Calculated properties

Task: estimate the SevenNet-l3i5 (machine-learned potential) result for neutral antisite Au on the Sb sublattice (AuSb) (10-fold site) in Au7Sb3 (gold antimonide) [P-1, triclinic] (30-atom cell, Au-rich growth conditions).
Answer: formation energy 0.06 eV

Q: What does HISS give for Hf8C5N3 [R-3m, rhombohedral]?
A: The electronic density of states near the Fermi level (within about 0.4 eV) is 0.156 states/eV per atom.

Q: What does GGA-PBEsol give for substitutional P on the Zn site (PZn) in ZnN6 (zinc nitride) [C2, monoclinic] (12.5% P-doped) (remark: doubtful: the cell isn't fully relaxed)?
A: The total magnetization of the cell is 1 Bohr magnetons and the highest spin moment of any atom is 0.170 Bohr magnetons.

Q: What does optPBE-vdW give for substitutional Cd on the Mg site (CdMg) in MgY2N (magnesium yttrium nitride) [P6_3/mmc, hexagonal] (sublattice concentration 1/8) (remark: doubtful: it includes the strain energy of another functional's geometry)?
A: The energy of substitution is -0.44 eV.

Task: estimate the DFT-LDA result for a neutral missing As atom (VAs) (site 4 of 5) in Al2Ga5As5Sb2 [Cm, monoclinic] (42-atom simulation cell, with respect to the elemental phases) (remark: doubtful: it includes the strain energy of another functional's geometry).
Answer: formation energy 3.29 eV

Q: What does r²SCAN give for substitutional Ir on the Cd site (IrCd) in ilmenite SnCdO3 [R-3, rhombohedral] (sublattice concentration 1/8)?
A: The lattice constant a is 5.488 angstrom, the c lattice constant is 14.82 angstrom, the mean distance between the dopant and its 6 nearest neighbours is 2.135 angstrom and the atomic volume change ΔΩ/Ω_0 is -0.872 %.

Task: estimate the GGA-PBEsol result for InAlAs2 (indium aluminum arsenide) [P3m1, trigonal].
Answer: calculated smallest direct gap 0.548 eV

Task: estimate the v2-sregTM result for a (0001)-oriented surface of intermetallic ScPd3Au3 [R-3, rhombohedral] (9.3-Å-thick slab).
Answer: vacuum work function 4.84 eV

Q: What does HSE give for substitutional O on the C site (OC) in Si5C [Cmc2_1, orthorhombic] (sublattice concentration 1/6) (remark: doubtful: it includes the strain energy of another functional's geometry)?
A: The energy of substitution is -3.17 eV.

Q: What does BLYP give for a (0001)-oriented surface of Ba3MnN3 (barium manganese nitride) [P6_3/m, hexagonal] (13.6-Å-thick slab)?
A: The magnetic moment per atom is 0.12 μB per atom.

Q: What does GGA-PBEsol give for a neutral Fe vacancy (6-fold site) in YTi2Fe9 [R-3m] (36-atom cell) (remark: doubtful: it relaxed to a cell whose proportions differ from the given one's by over 8%)?
A: The electronic density of states near the Fermi level (within about 0.4 eV) is 1.010 states/eV per atom, the spin polarization near the Fermi level is -5.34 %, the total magnetization of the cell is 38.44 Bohr magnetons and the highest spin moment of any atom is 2.195 Bohr magnetons.

Q: What does BLYP give for a thin film exposing the (10-10) face of Fe2Ge (iron germanide) (thickness of about 11 Å, with substitution of the outermost Fe by Pt)?
A: The electronic density of states near the Fermi level (within about 0.2 eV) is 0.762 states/eV per atom, the spin polarization near the Fermi level is -56.38 % and the highest spin moment of any atom is 2.423 Bohr magnetons.

Q: What does GGA-PBEsol give for a neutral missing Sc atom (VSc) (next to 3 As, 2 S and 1 Se) in Sc6As3SeS2 [C2/m, monoclinic] (36-atom simulation cell, with respect to the elemental phases)?
A: The formation energy is 2.63 eV.

Q: What does r²SCAN+rVV10 give for In2La6CO [Fm-3m, cubic]?
A: The electronic density of states near the Fermi level (within about 0.4 eV) is 0.508 states/eV per atom.

Q: What does HISS give for Hf3S4Te2 [P-3m1, trigonal]?
A: The electronic density of states near the Fermi level (within about 0.4 eV) is 0.101 states/eV per atom.

Q: What does GGA-PBEsol give for a neutral missing Fe atom (VFe) in TlFeS2 (thallium iron sulfide) [C2/m, monoclinic] (simulation box of 32 atoms) (remark: doubtful: the cells may be in different spin or electronic states, so their differences needn't come from the stated change)?
A: The electronic density of states near the Fermi level (within about 0.4 eV) is 0.495 states/eV per atom.

Task: estimate the r²SCAN result for Pd substituting for Sn in Au5Sn [R32] (1 in 4).
Answer: lattice constant a 5.077 angstrom, c lattice constant 14.57 angstrom, mean distance between the dopant and its 12 nearest neighbours 2.899 angstrom and atomic volume change ΔΩ/Ω_0 -1.689 %

Q: What does r²SCAN+rVV10 give for Nb substituting for Zr in ZrPdNiSn [F-43m] (1 in 8)?
A: The electronic density of states near the Fermi level (within about 0.4 eV) is 0.461 states/eV per atom.

Task: estimate the HSE result for Ga4Rh4Zr3HfMg4 [P-43m, cubic] (remark: doubtful: it includes the strain energy of another functional's geometry).
Answer: energy of mixing ΔE_mix (reference states: MgHfRhGa and MgZrRhGa, both in space group F-43m) -0.251 meV atom⁻¹

Task: estimate the r²SCAN+rVV10 result for an ultrathin sheet of AuTlBr4 (gold thallium bromide) [C2/m, monoclinic] (1-layer slab).
Answer: formation energy from the elements -0.60 eV per atom

Q: What does r²SCAN give for a neutral missing O atom (VO) (next to 2 Pd) in Ra2PdO3 (radium palladium oxide) [Immm, orthorhombic] (simulation box of 30 atoms)?
A: The average outward displacement of the defect's nearest neighbors is -0.146 angstrom and the maximum change in position of a host atom is 0.146 angstrom.

Q: What does PBEsol+U give for a (100)-oriented surface of H2MnOCl2 [Pnma, orthorhombic] (4.4-Å-thick slab)?
A: The highest spin moment of any atom is 4.707 Bohr magnetons.

Task: estimate the r²SCAN result for InAgGa2S4 (indium silver gallium sulfide) [I4/m, tetragonal].
Answer: D_calc 4.580 g/cm^3, average nearest-neighbour interatomic distance 2.430 angstrom, mean interatomic distance between indium and its 6 nearest neighbouring atoms 3.080 angstrom and mean interatomic distance between silver and its 6 nearest neighbouring atoms 2.789 angstrom

Task: estimate the HSE03+SOC result for intermetallic La3ZnIn2 [P4/mmm, tetragonal].
Answer: calculated energy band gap 0.00 eV